formula  system  method  remark  O K-edge onset energy (σ = 0.25 Mb) [eV]  O K-edge XAS centroid (528–548 eV) [eV]  1st peak energy in O K-XANES (of 3 peaks) [eV]  O K-edge XAS peak position (peak 2 of 3) [eV]  O K-edge XANES peak position (peak 3 of 3) [eV]
amorphous InGaZnO4 (cooled at 3 K/ps)  O atom (neighbours Ga at 2.00 Å (which has 5 O), Zn at 2.00 Å (4 O), Zn at 2.06 Å (4 O), In at 2.36 Å (6 O)), defect-free, quenched sample 3, 1 eV broadening, energy scale calibrated to ZnO's measured peak  r²SCAN with a full core hole  such values missed their lab check; a learned potential made the glass  532.04  538.31  533.9  537.0  539.1